DFT results

[DFT (PBE)] B₂NP [P-4m2, #115]: K0 = 221 GPa